LaFe2SiP (I4mm) was studied in r²SCAN, where its per-atom electron population of the occupied Si(3p) states equals 3.0, its normalized first moment of the occupied Si 3p projected density of states about EF equals -3.22 eV, its per-atom electron population of the occupied P(3p) states equals 3.8 and its normalized first moment of the occupied P 3p projected density of states about EF equals -4.33 eV.
Within r²SCAN, Ba2RhPt3As4 (P-4m2) is found to have a per-atom electron population of the occupied Ba(5p) states of 6.0, a normalized first moment of the occupied Ba 5p projected density of states about EF of -13.24 eV, a per-atom electron population of the occupied Rh(4d) states of 8.5, a normalized first moment of the occupied Rh 4d projected density of states about EF of -2.29 eV, a per-atom electron population of the occupied Pt(5d) states of 9.0 and a normalized first moment of the occupied Pt 5d projected density of states about EF of -3.65 eV.
Within r²SCAN, AgPtSbO6 (P-31c) is found to have a per-atom electron population of the occupied Ag(4d) states of 9.3, a normalized first moment of the occupied Ag 4d projected density of states about EF of -3.24 eV, a per-atom electron population of the occupied Pt(5d) states of 7.4, a normalized first moment of the occupied Pt 5d projected density of states about EF of -4.37 eV, a per-atom electron population of the occupied Sb(5s) states of 0.7 and a normalized first moment of the occupied Sb 5s projected density of states about EF of -8.32 eV.
Within r2SCAN+rVV10, FrSnSb (P63mc) is found to have a per-atom electron population of the occupied Sn(5s) states of 1.7, a centroid of the occupied Sn 5s PDOS (E_VBM = 0) of -6.98 eV, a per-atom electron population of the occupied Sn(5p) states of 2.6, a centroid of the occupied Sn 5p PDOS (E_VBM = 0) of -2.64 eV, a per-atom electron population of the occupied Sb(5s) states of 1.7 and a centroid of the occupied Sb 5s PDOS (E_VBM = 0) of -9.26 eV.
Ni7Pt3 (Pmm2) was studied in r²SCAN, where its per-atom electron population of the occupied Ni(3d) states equals 8.8, its normalized first moment of the occupied Ni 3d projected density of states about EF equals -2.25 eV, its per-atom electron population of the occupied Pt(5d) states equals 9.0 and its normalized first moment of the occupied Pt 5d projected density of states about EF equals -3.70 eV.
Pd8InSe2 (Cm) was studied in r²SCAN, where its per-atom electron population of the occupied Pd(4d) states equals 9.3, its normalized first moment of the occupied Pd 4d projected density of states about EF equals -2.72 eV, its per-atom electron population of the occupied In(5s) states equals 1.1, its normalized first moment of the occupied In 5s projected density of states about EF equals -6.27 eV, its per-atom electron population of the occupied In(5p) states equals 2.0 and its normalized first moment of the occupied In 5p projected density of states about EF equals -3.38 eV.
Within r²SCAN, TaCr (P63/mmc) is found to have a per-atom electron population of the occupied Ta(5d) states of 4.0, a normalized first moment of the occupied Ta 5d projected density of states about EF of -2.35 eV, a per-atom electron population of the occupied Cr(3d) states of 5.2 and a normalized first moment of the occupied Cr 3d projected density of states about EF of -2.01 eV.
Within r²SCAN, ScHfPSe (R3m) is found to have a per-atom electron population of the occupied Sc(3d) states of 2.0, a normalized first moment of the occupied Sc 3d projected density of states about EF of -2.86 eV, a per-atom electron population of the occupied Hf(5d) states of 3.1, a per-atom electron population of the occupied P(3p) states of 3.8, a normalized first moment of the occupied P 3p projected density of states about EF of -4.30 eV and a per-atom electron population of the occupied Se(4p) states of 4.6.